First-principles data

## TaW3Mo4 (Pmmm, orthorhombic), +1.5% biaxial strain in the (100) plane
DFT-HSE06 results
remark: doubtful
elastic strain energy: 12.94 meV atom⁻¹

## GaAl2BP4 (R3m, rhombohedral), -1.2% biaxial strain in the (0001) plane
GFN1-xTB (tight binding) results
elastic strain energy: 3.093 meV atom⁻¹
direction-averaged in-plane stress σ_ip (positive for tension): -2.182 GPa

## AlBPSb (P3m1), +2% biaxial strain in the (0001) plane, other dimensions held
PBEsol+SOC results
elastic strain energy: 10.51 meV atom⁻¹
direction-averaged in-plane stress σ_ip (positive for tension): 4.202 GPa

## GeSi7 (Pmm2), +2% uniaxial strain along [001]
GFN1-xTB (tight binding) results
elastic strain energy: 2.425 meV atom⁻¹
uniaxial stress (+ tensile, − compressive): 1.772 GPa

## RbGeSbBr6 (P312, trigonal), +1% uniaxial strain along [0001]
DFT-r2SCAN results
elastic strain energy: 0.067 meV atom⁻¹
uniaxial stress (+ tensile, − compressive): 0.056 GPa

## AsSeCl (P3m1), +3% biaxial strain in the (0001) plane, other dimensions held
vdW-DF-C09 results
elastic strain energy: 15.32 meV atom⁻¹
direction-averaged in-plane stress σ_ip (positive for tension): 3.320 GPa

## Mn (R-3m, rhombohedral), +1% biaxial strain in the (0001) plane
MEAM (force field) results
elastic strain energy: 1.694 meV atom⁻¹
direction-averaged in-plane stress σ_ip (positive for tension): 2.116 GPa

## metacinnabar (HgS), +3% biaxial strain in the (001) plane, other dimensions held
WC results
elastic strain energy: 20.72 meV atom⁻¹
direction-averaged in-plane stress σ_ip (positive for tension): 4.087 GPa

## Ca2CdIBr5 (Cm, monoclinic), -1.2% uniaxial strain along [010]
r2SCAN+D3(BJ) results
elastic strain energy: 0.574 meV atom⁻¹
uniaxial stress (+ tensile, − compressive): -0.468 GPa

## anatase (TiO2), -0.75% uniaxial strain along [100]
GFN1-xTB (tight binding) results
elastic strain energy: 0.173 meV atom⁻¹
uniaxial stress (+ tensile, − compressive): -0.633 GPa

## B20 CoSi (P2_13, cubic), -2.4% uniaxial strain along [110]
GFN1-xTB (tight binding) results
elastic strain energy: 4.279 meV atom⁻¹
uniaxial stress (+ tensile, − compressive): -4.936 GPa

## MgHgS2 (P-4m2), -3% uniaxial strain along [100]
WC results
elastic strain energy: 3.351 meV atom⁻¹
uniaxial stress (+ tensile, − compressive): -1.439 GPa

## MgY3N (Pm-3m, cubic), +1.5% biaxial strain in the (001) plane
DFT-PBEsol results
elastic strain energy: 4.296 meV atom⁻¹
direction-averaged in-plane stress σ_ip (positive for tension): 1.948 GPa

## Cd2HfO4 (C2/m), +2.25% biaxial strain in the (001) plane, other dimensions held
PET-MAD-S 1.6 (machine-learned potential) results
elastic strain energy: 9.325 meV atom⁻¹
direction-averaged in-plane stress σ_ip (positive for tension): 4.698 GPa

## SrCuTeF (P4/nmm, tetragonal), -2.4% uniaxial strain along [100]
DFT-PBEsol results
elastic strain energy: 3.212 meV atom⁻¹
uniaxial stress (+ tensile, − compressive): -2.151 GPa

## GaAl3N3As (Pm, monoclinic), -0.8% uniaxial strain along [100]
PET-OMat-S (machine-learned potential) results
elastic strain energy: 0.594 meV atom⁻¹
uniaxial stress (+ tensile, − compressive): -1.742 GPa